Calculated properties

Q: What does DFT-PBE give for Ga3Al (I4/mmm) (at 4 GPa) (remark: without LO-TO splitting)?
A: The highest Γ-point phonon frequency is 221 cm⁻¹.

Task: estimate the r2SCAN+D4 result for KCl (muriate of potash) (Fm-3m, No. 225) (in the RbCl lattice) (remark: without LO-TO splitting).
Answer: highest Γ-point phonon frequency 99 cm⁻¹
In experiments on unstrained KCl (NaCl type, Fm-3m), the zone-centre TO phonon is 145 cm⁻¹ (infrared absorption).